DFT results

formula & system & theory & remark & non-dissociative adsorption energy (negative if bound) [eV] \\
\hline
OH-terminated amorphous SiO2 (4.1 OH nm⁻²) & ethanethiol adsorbed, 1.45 nm² cell & HSE06-D3(BJ)//r2SCAN+rVV10 & not checked against measurements; one patch of a glass that a learned potential made; the slab has a lower form & -0.91 \\